Simulation summary

Fm-3m CeO₂(111)/P6₃/mmc MoSe₂(0001) was studied in r²SCAN+rVV10, where its work per unit area to separate the interface into two free surfaces equals 0.37 J m-2, its shortest nearest-neighbour distance across the interface equals 3.08 Å and its dipole-induced potential shift at the interface equals 0.03 eV.

Within r²SCAN+rVV10, P2₁/c Pb₂O₃(100)/Cmce P(010) is found to have a work per unit area to separate the interface into two free surfaces of 0.36 J m-2, a shortest nearest-neighbour distance across the interface of 3.19 Å and a dipole-induced potential shift at the interface of -0.08 eV.

Rh(001) on HfO2(100) (polar orthorhombic hafnia structure) was studied in r²SCAN+rVV10 (remark: this method failed a lab check: a work of adhesion's change between two substrates), where its reversible work per unit area to separate the interface into two free surfaces equals 1.88 J m-2, its effective work of adhesion min(W_sep, 2γ_metal) equals 1.88 J m-2 and its Young–Dupré contact angle equals 113 deg.

Measurements on Cu on ZrO2 find a work of adhesion of 0.65 J/m² (liquid metal). ZrO₂(111) (baddeleyite type) with a Cu(001) overlayer was studied in r²SCAN+rVV10 (remark: this method failed a lab check: a work of adhesion's change between two substrates), where its reversible work per unit area to separate the interface into two free surfaces equals 1.09 J m-2, its effective work of adhesion min(W_sep, 2γ_metal) equals 1.09 J m-2 and its Young–Dupré contact angle equals 117 deg.

Within r²SCAN+rVV10, P2₁2₁2₁ BaGeO₃(001)/R-3c AlF₃(0001) is found to have a work per unit area to separate the interface into two free surfaces of 1.10 J m-2, a shortest nearest-neighbour distance across the interface of 1.75 Å and a dipole-induced potential shift at the interface of -3.00 eV.

P2₁2₁2₁ Rb₂S₅(001)/C2/c Y₂SiO₅(10-1) was studied in r²SCAN+rVV10, where its work per unit area to separate the interface into two free surfaces equals 0.61 J m-2, its shortest nearest-neighbour distance across the interface equals 2.77 Å and its dipole-induced potential shift at the interface equals -1.08 eV.

Within r²SCAN+rVV10, Pmn2₁ Cu₂CdSiSe₄(010)/Fm-3m CaF₂(111) is found to have a work per unit area to separate the interface into two free surfaces of 0.31 J m-2, a shortest nearest-neighbour distance across the interface of 2.34 Å and a dipole-induced potential shift at the interface of 0.52 eV.

F-43m CdS(111)A/R3m Sb₂TeSe₂(0001) was studied in r²SCAN+rVV10, where its work per unit area to separate the interface into two free surfaces equals 0.38 J m-2 and its shortest nearest-neighbour distance across the interface equals 3.19 Å.

Within r²SCAN+rVV10, Pb(111) on Ti-ended PbTiO3(100) (tetragonal perovskite structure) (remark: this method failed a lab check: a work of adhesion's change between two substrates) is found to have a reversible work per unit area to separate the interface into two free surfaces of 0.57 J m-2, an effective work of adhesion min(W_sep, 2γ_metal) of 0.57 J m-2 and a Young–Dupré contact angle of 77 deg.

I4/mmm TaNi₂(112)/Pnma LaBO₃(101) was studied in r²SCAN+rVV10 (remark: this method failed a lab check: work of separation), where its work per unit area to separate the interface into two free surfaces equals 1.57 J m-2.

Within r²SCAN+rVV10, Pm-3m HfIr₃(111)/P6₃/mmc Sc₂O₂S(0001) (remark: this method failed a lab check: work of separation) is found to have a work per unit area to separate the interface into two free surfaces of 1.34 J m-2.

Within r²SCAN+rVV10, P6₃/mmc Hf₂S(0001)/I-42m Cu₂CdGeSe₄(001) (remark: this method failed a lab check: work of separation) is found to have a work per unit area to separate the interface into two free surfaces of 3.20 J m-2.